Calculated properties

crystal & space group & theory & energy offset ΔE to the next same-spin valence band [eV] \\
\hline
La$_{2}$MgMoO$_{6}$ & P$\bar{1}$ & r2SCAN+U & 0.00 \\
Br$_{6}$CaMnTl & P$\bar{3}$ & r2SCAN+U+rVV10 & 0.16 \\
Gd5O4(SeO3)2Br3 & C2/m & r2SCAN & 0.00 \\
Rb2Cu2USe4 & C2/m & r2SCAN+rVV10 & 0.28 \\